[B2GP-PLYP-D3(BJ)//ωB97X-D3(BJ)] reaction InCl2Br(g) + e⁻ → InClBr⁺(g) + Cl⁻(g) + e⁻ (remark: not checked against measurements): thermodynamic threshold (T = 0 K) = 8.03 eV
[r²SCAN-D4//ωB97X-D3(BJ)] the gas-phase dissociative electron attachment e⁻ + TiCl4(NMe3) → TiCl3(NMe3)⁻ + Cl (remark: not checked against measurements): thermodynamic threshold (T = 0 K) = 2.20 eV